DFT results

## W3Ti2CN4 (space group P3m1)
PBEsol results
C33: 807.9 GPa
C44: 194.2 GPa
Poisson's ratio (Voigt–Reuss–Hill average): 0.231
longitudinal wave velocity of the polycrystalline aggregate: 7.386 km s⁻¹
shear sound speed (polycrystalline): 4.370 km s⁻¹
Debye temperature derived from elastic moduli: 671.9 K